crystal	system	functional	remark	activation barrier (from the adsorbed state) [eV]	transition-state energy (relative to the separated reactants) [eV]	reverse barrier [eV]	overall barrier (largest rise from any state to a later one) [eV]
otherwise H-covered Si(110)	reaction SiH2Cl2(g) → SiHCl2* + H* (dissociative adsorption) at two bonded surface atoms (bare Ge and bare Ge), 1.25 nm² cell	HSE06-D3(BJ)//r2SCAN+rVV10 with a CCSD(T) cluster correction	r2SCAN+rVV10 missed its lab check on barriers	0.78	0.34	2.30	0.78